Computed values

* gamma-TiAl (P4/mmm, No. 123), at 5 GPa: LDA cell volume per atom 14.7 Å³/atom
* wurtzite MgSe, at 6 GPa: PBEsol (remark: doubtful) c-axis lattice thermal conductivity at 300 K 5.353 W/(m·K)